Formula; System; Functional; Remark; Isotropic hyperfine parameter a for ²⁷Al [MHz]; b(²⁷Al) = (A∥ − A_iso)/2 [MHz]
aluminum nitride (AlN); Co replacing Al, charge -1, spin 3/2, about C3v symmetry, nucleus: Al with 4 N at 1.84 to 1.91 Å, 3.06 Å from the atom with the most spin, mean of 3 alike; PBEsol on HSE06 geometries; the isotropic part lacks core polarization; 2.12; 0.62